## orthorhombic GeSe, nickel interstitial defect (Ni_i)
r²SCAN+rVV10 results
remark: a lower state may be missing
N_unpaired (q = +1): 1
N_unpaired (q = 0): 0.0
Ni local moment for q = +1 (PAW sphere): 0.42 Bohr magnetons

## 2H-WS2 [P63/mmc], interstitial C
r²SCAN+rVV10 results
remark: the spin is unsure; a lower state may be missing
N_unpaired (q = -1): 1
N_unpaired (q = -2): 0.0
C local moment for q = -1 (PAW sphere): 0.02 Bohr magnetons

## zinc-blende AlAs [F-43m], C on Al's site
r2SCAN results
N_unpaired (q = +1): 0.0
N_unpaired (q = 0): 1
N_unpaired (q = -1): 0.0
C local moment for q = 0 (PAW sphere): 0.16 Bohr magnetons

## CdI2-type HfS2, tin-for-hafnium substitution (SnHf)
r²SCAN+rVV10 results
N_unpaired (q = 0): 0.0
N_unpaired (q = -1): 1
N_unpaired (q = -2): 0.0
Sn local moment for q = -1 (PAW sphere): 0.19 Bohr magnetons

## tetragonal perovskite TiPbO3, chromium interstitial defect (Cr_i)
r2SCAN results
remark: a lower state may be missing
N_unpaired (q = +5): 1
N_unpaired (q = +4): 2
N_unpaired (q = +3): 3
N_unpaired (q = +2): 4
N_unpaired (q = 0): 2
Cr local moment for q = +5 (PAW sphere): 1.24 Bohr magnetons

## cubic diamond (C), substitutional platinum dopant (PtC)
r2SCAN results
remark: the spin is unsure
N_unpaired (q = +2): 0.0
N_unpaired (q = +1): 1
N_unpaired (q = 0): 0.0
Pt local moment for q = +1 (PAW sphere): 0.35 Bohr magnetons

## rutile TiO2, arsenic interstitial defect (As_i)
r2SCAN results
remark: a lower state may be missing
N_unpaired (q = +5): 0.0
N_unpaired (q = +3): 0.0
N_unpaired (q = +1): 0.0
N_unpaired (q = 0): 1

## AlN, barium-for-aluminum substitution (BaAl)
r2SCAN results
remark: the spin is unsure
N_unpaired (q = +2): 1
N_unpaired (q = 0): 1
N_unpaired (q = -1): 0.0
Ba local moment for q = +2 (PAW sphere): 0.07 Bohr magnetons

## wurtzite BeO [P63mc], interstitial Co
r2SCAN results
remark: a lower state may be missing; the guest may have taken a host atom's site
N_unpaired (q = +2): 3
Co local moment for q = +2 (PAW sphere): 2.53 Bohr magnetons

## 4H-SiC [P63mc, #186], nickel-for-silicon substitution (NiSi), substitutional site 2b, coordination number 4 with C ligands, mean bond length at the site 1.89 Å
r2SCAN results
N_unpaired (q = +2): 0.0
N_unpaired (q = +1): 1
N_unpaired (q = 0): 2
N_unpaired (q = -1): 3
N_unpaired (q = -2): 2
Ni local moment for q = +1 (PAW sphere): 0.50 Bohr magnetons

## As2Se3 [C2/m, #12], tungsten interstitial defect (W_i)
r²SCAN+rVV10 results
remark: the spin is unsure; a lower state may be missing
N_unpaired (q = +5): 1
N_unpaired (q = +4): 0.0
N_unpaired (q = +2): 0.0
N_unpaired (q = 0): 0.0
N_unpaired (q = -2): 0.0
W local moment for q = +5 (PAW sphere): 0.57 Bohr magnetons

## Al5Y3O12 garnet, hafnium-for-yttrium substitution (HfY)
r2SCAN results
N_unpaired (q = +1): 0.0
N_unpaired (q = 0): 1

## alpha-Si3N4 [P31c, #159], platinum-for-silicon substitution (PtSi), Wyckoff 6c, CN = 4 (N), d_avg = 1.74 Å
r2SCAN results
remark: the spin is unsure
N_unpaired (q = +2): 0.0
N_unpaired (q = +1): 1
N_unpaired (q = -1): 1
N_unpaired (q = -2): 0.0
N_unpaired (q = -3): 1
N_unpaired (q = -4): 0.0

## 3R-MoS2, ruthenium interstitial defect (Ru_i)
r²SCAN+rVV10 results
remark: the spin is unsure; a lower state may be missing
N_unpaired (q = +2): 0.0
N_unpaired (q = +1): 1
N_unpaired (q = 0): 2
N_unpaired (q = -1): 1
N_unpaired (q = -2): 0.0
Ru local moment for q = +1 (PAW sphere): 0.45 Bohr magnetons

## tetragonal TiBaO3, boron-for-titanium substitution (BTi)
r2SCAN results
remark: the perfect host is probably unstable at 0 K
N_unpaired (q = +3): 0.0
N_unpaired (q = +2): 1
N_unpaired (q = +1): 0.0
N_unpaired (q = -1): 0.0

## GeAsSe [Pnna, #52], ruthenium interstitial defect (Ru_i)
r²SCAN+rVV10 results
remark: the spin is unsure; a lower state may be missing
N_unpaired (q = +2): 0.0
N_unpaired (q = +1): 1
N_unpaired (q = 0): 0.0
N_unpaired (q = -1): 1
N_unpaired (q = -3): 1
Ru local moment for q = +1 (PAW sphere): 0.26 Bohr magnetons

## zincblende Ge0.5Si0.5 [F-43m, #216], magnesium-for-germanium substitution (MgGe)
r2SCAN results
remark: the spin is unsure
N_unpaired (q = 0): 2
N_unpaired (q = -1): 1
N_unpaired (q = -2): 0.0
Mg local moment for q = 0 (PAW sphere): 0.06 Bohr magnetons
Mg local moment for q = -1 (PAW sphere): 0.03 Bohr magnetons

## rhombohedral YOF [R-3m], H on F's site
r2SCAN results
N_unpaired (q = +2): 0.0
N_unpaired (q = 0): 0.0
N_unpaired (q = -1): 1
N_unpaired (q = -2): 0.0
H local moment for q = -1 (PAW sphere): 0.00 Bohr magnetons

## zircon-type ZrSiO4, arsenic-for-oxygen substitution (AsO)
r2SCAN results
N_unpaired (q = +5): 0.0
N_unpaired (q = +3): 0.0
N_unpaired (q = +1): 0.0
N_unpaired (q = 0): 1
N_unpaired (q = -1): 0.0
As local moment for q = 0 (PAW sphere): 0.39 Bohr magnetons

## cristobalite-like GeSe2 [I-42d, #122], nitrogen-for-selenium substitution (NSe)
r²SCAN+rVV10 results
N_unpaired (q = 0): 1
N_unpaired (q = -1): 0.0

## alpha-Ga2O3 [R-3c, #167], silver-for-gallium substitution (AgGa)
r2SCAN results
remark: the spin is unsure
N_unpaired (q = +2): 0.0
N_unpaired (q = +1): 1
N_unpaired (q = 0): 2
N_unpaired (q = -1): 1
N_unpaired (q = -2): 0.0
Ag local moment for q = +1 (PAW sphere): 0.32 Bohr magnetons

## Al7BN8 [Cm, #8], germanium-for-aluminum substitution (GeAl), ordered compound, not a random alloy, Wyckoff site 4b, 4 × N at d_avg = 1.88 Å
r2SCAN results
N_unpaired (q = 0): 1

## GaP, cobalt interstitial defect (Co_i)
r2SCAN results
remark: a lower state may be missing
N_unpaired (q = +1): 2
N_unpaired (q = 0): 1
N_unpaired (q = -1): 0.0
Co local moment for q = +1 (PAW sphere): 1.79 Bohr magnetons
Co local moment for q = 0 (PAW sphere): 0.99 Bohr magnetons

## normal spinel Al2MgO4, chromium interstitial defect (Cr_i)
r2SCAN results
remark: a lower state may be missing
N_unpaired (q = +4): 2
N_unpaired (q = +3): 3
N_unpaired (q = +2): 4
N_unpaired (q = +1): 5
N_unpaired (q = 0): 4
N_unpaired (q = -1): 3

## trigonal Te, nitrogen interstitial defect (N_i)
r²SCAN+rVV10 results
remark: the spin is unsure; a lower state may be missing
N_unpaired (q = +1): 0.0
N_unpaired (q = 0): 1
N_unpaired (q = -1): 0.0
N local moment for q = 0 (PAW sphere): 0.30 Bohr magnetons

## h-BN [P63/mmc, #194], hydrogen-for-nitrogen substitution (HN)
r²SCAN+rVV10 results
N_unpaired (q = +2): 0.0
N_unpaired (q = 0): 0.0
N_unpaired (q = -1): 1
H local moment for q = -1 (PAW sphere): 0.01 Bohr magnetons

## GaAs, vanadium-for-gallium substitution
r2SCAN results
N_unpaired (q = 0): 2
N_unpaired (q = -1): 3
V local moment for q = 0 (PAW sphere): 1.95 Bohr magnetons
V local moment for q = -1 (PAW sphere): 2.35 Bohr magnetons

## alpha-quartz SiO2 [P3221], Sb on Si's site
r2SCAN results
N_unpaired (q = +1): 0.0
N_unpaired (q = 0): 1
N_unpaired (q = -1): 0.0
Sb local moment for q = 0 (PAW sphere): 0.24 Bohr magnetons

## ordered Hf0.5Zr0.5O2 [Cmmm, #65], boron-for-hafnium substitution (BHf)
r2SCAN results
N_unpaired (q = +3): 0.0
N_unpaired (q = +2): 1
N_unpaired (q = +1): 0.0
N_unpaired (q = -1): 0.0